Computed values

formula; space group; theory; valence-band spin splitting Δ_v [meV]; α (VB spin splitting) [eV Å]; spin-splitting energy ΔE (CB) [meV]; coefficient α of the linear-in-k spin splitting in the conduction band [eV Å]
C13H9NO5; P-1; r²SCAN+SOC; 0.00; 0.00; 0.00; 0.00